First-principles data

compound, space group, theory, remark, enthalpy of mixing ΔH_mix from the Cmcm end members Si2Se and Si2S [meV atom⁻¹]
triclinic Si4SeS, P-1, DFT (r2SCAN), doubtful: it includes the strain energy of another functional's geometry, -2.072